Calculated properties

Compound, Symmetry, Method, Result
Ba3Sc2H2O5, I4/mmm, DFT-r2SCAN, Ba 5p electron count per atom (filled states) 5.9; VBM-referenced center of mass of the occupied Ba 5p partial DOS -10.87 eV; Sc 3d electron count per atom (filled states) 1.3; VBM-referenced center of mass of the occupied Sc 3d partial DOS -1.99 eV; O 2p electron count per atom (filled states) 5.2; VBM-referenced center of mass of the occupied O 2p partial DOS -1.51 eV
LaNiAs, P-6m2, DFT-r2SCAN, La 5d electron count per atom (filled states) 2.1; La 4f electron count per atom (filled states) 0.2; occupied La 4f band center relative to the Fermi level -1.84 eV; Ni 3d electron count per atom (filled states) 8.9; occupied Ni 3d band center relative to the Fermi level -1.71 eV; As 4s electron count per atom (filled states) 1.5
Fe3Co3Ge2, Pmmm, DFT-r2SCAN, Ge 4p electron count per atom (filled states) 3.1; occupied Ge 4p band center relative to the Fermi level -4.87 eV
La6P5Se, C2/m, r2SCAN+rVV10, La 5d electron count per atom (filled states) 1.9; La 4f electron count per atom (filled states) 0.2; occupied La 4f band center relative to the Fermi level -2.03 eV; P 3p electron count per atom (filled states) 3.9; occupied P 3p band center relative to the Fermi level -2.24 eV; Se 4p electron count per atom (filled states) 4.5
CePu4Co3, P4/mbm, DFT-r2SCAN, Ce 5d electron count per atom (filled states) 2.6; occupied Ce 5d band center relative to the Fermi level -2.25 eV; Ce 4f electron count per atom (filled states) 1.1; occupied Ce 4f band center relative to the Fermi level -1.31 eV; Pu 6d electron count per atom (filled states) 2.4; occupied Pu 6d band center relative to the Fermi level -2.12 eV
CuHg2GaSe4, I-4, r2SCAN+rVV10, Cu 3d electron count per atom (filled states) 9.8; occupied Cu 3d band center relative to the Fermi level -1.74 eV; Hg 5d electron count per atom (filled states) 10; occupied Hg 5d band center relative to the Fermi level -7.07 eV; Ga 4s electron count per atom (filled states) 1.1; occupied Ga 4s band center relative to the Fermi level -7.99 eV
K3Sr2US6, C2/m, r2SCAN+rVV10, K 3p electron count per atom (filled states) 6.0; VBM-referenced center of mass of the occupied K 3p partial DOS -13.11 eV; U 6d electron count per atom (filled states) 2.7; U 5f electron count per atom (filled states) 2.8; VBM-referenced center of mass of the occupied U 5f partial DOS -0.82 eV; S 3p electron count per atom (filled states) 5.0
Sc2TaGe2, P4/mbm, DFT-r2SCAN, Ge 4p electron count per atom (filled states) 3.2; occupied Ge 4p band center relative to the Fermi level -2.83 eV
Tl2MnGaSe4, I-4, r2SCAN+rVV10, Tl 6s electron count per atom (filled states) 1.9; VBM-referenced center of mass of the occupied Tl 6s partial DOS -4.29 eV; Tl 6p electron count per atom (filled states) 1.0; Mn 3d electron count per atom (filled states) 5.3; VBM-referenced center of mass of the occupied Mn 3d partial DOS -2.97 eV; Ga 4s electron count per atom (filled states) 1.0
Ru3RhAl4, P4/mmm, DFT-r2SCAN, Ru 4d electron count per atom (filled states) 7.6; occupied Ru 4d band center relative to the Fermi level -2.14 eV; Rh 4d electron count per atom (filled states) 8.5; occupied Rh 4d band center relative to the Fermi level -2.86 eV; Al 3p electron count per atom (filled states) 2.0; occupied Al 3p band center relative to the Fermi level -3.82 eV
Cs2MnSnCl6, Fm-3m, r2SCAN+U+rVV10, Cs 5p electron count per atom (filled states) 6.0; VBM-referenced center of mass of the occupied Cs 5p partial DOS -7.70 eV; Mn 3d electron count per atom (filled states) 5.2; VBM-referenced center of mass of the occupied Mn 3d partial DOS -3.59 eV; Sn 5s electron count per atom (filled states) 1.9; VBM-referenced center of mass of the occupied Sn 5s partial DOS -4.84 eV
Ba5InSi2, I4/mcm, DFT-r2SCAN, Si 3p electron count per atom (filled states) 4.0; occupied Si 3p band center relative to the Fermi level -1.43 eV
MnIr2, Pnma, DFT-r2SCAN, Mn 3d electron count per atom (filled states) 5.6; occupied Mn 3d band center relative to the Fermi level -2.93 eV; Ir 5d electron count per atom (filled states) 7.9; occupied Ir 5d band center relative to the Fermi level -3.72 eV
CaGaIrO6, P-31c, DFT-r2SCAN, O 2p electron count per atom (filled states) 4.9; occupied O 2p band center relative to the Fermi level -2.92 eV
Hf2ON2, P1, DFT-r2SCAN, Hf 5d electron count per atom (filled states) 1.9; VBM-referenced center of mass of the occupied Hf 5d partial DOS -3.37 eV; O 2p electron count per atom (filled states) 5.0; VBM-referenced center of mass of the occupied O 2p partial DOS -4.15 eV; N 2p electron count per atom (filled states) 4.2; VBM-referenced center of mass of the occupied N 2p partial DOS -2.21 eV
Ba2AuGa2, C2/c, DFT-r2SCAN, Ga 4p electron count per atom (filled states) 2.7; occupied Ga 4p band center relative to the Fermi level -2.27 eV